Ge6Se5Te in C2/m, -1% uniaxial strain parallel to [010] / PBEsol / energy relative to the unstrained cell 0.673 meV/atom / uniaxial stress, positive in tension -0.880 GPa